Calculated properties

Task: estimate the DFT (r2SCAN) result for orthorhombic Au6Cu5Mg (space group Immm).
Answer: stiffness coefficient c11 189 GPa, stiffness coefficient c12 142 GPa, stiffness coefficient c13 101 GPa, stiffness coefficient c22 148 GPa, stiffness coefficient c23 140 GPa and stiffness coefficient c33 193 GPa

Task: estimate the DFT (r2SCAN) result for orthorhombic AlRhCoY2 (space group Imm2).
Answer: Y 4d projected DOS at the Fermi level (states/eV per Y atom) 0.47, Co 3d projected DOS at the Fermi level (states/eV per Co atom) 0.64, Rh 4d projected DOS at the Fermi level (states/eV per Rh atom) 0.29 and Al 3p projected DOS at the Fermi level (states/eV per Al atom) 0.41